We ran GGA-PBEsol on rhombohedral ScInN2 [R3m, no. 160] (at a pressure of 2.5 GPa) and found that its lattice constant a is 3.470 Å, its lattice constant c is 16.78 Å, its density is 5.346 g/cm³, its mean distance to the nearest neighbour is 2.093 Å, its shortest distance from N to its first shell of neighbours is 2.067 Å and its longest distance from N to its first shell of neighbours is 2.156 Å.